ScRh on F-terminated diamond(001) by r²SCAN with HSE06 band edges (remark: this method failed its lab check) -> n-type Schottky barrier 0.37 eV, p-type Schottky barrier 4.93 eV
Sc3Ni/HfO2 by DFT-r2SCAN (remark: a learned potential made the glass) -> work function Φ of the detached electrode 3.158 eV, W_sep (unrelaxed) 3.924 J/m²